- C(111) (Fd3̄m)/BaAgP(0001) (P6₃/mmc): r2SCAN+rVV10 shortest interatomic distance across the interface 2.64 Å
- Zr₃Si(100) (P4₂/n)/TiO₂(112) (I4₁/amd): r2SCAN+rVV10 shortest interatomic distance across the interface 1.84 Å, interfacial dipole -1.75 eV
- LiGa(110) (Fd3̄m)/ScVO₄(100) (I4₁/amd): r2SCAN+rVV10 shortest interatomic distance across the interface 1.85 Å, interfacial dipole -0.86 eV
- Mo(110) (Im3̄m)/Th₃P₄(110) (I4̄3d): r2SCAN+rVV10 shortest interatomic distance across the interface 2.35 Å, interfacial dipole 0.66 eV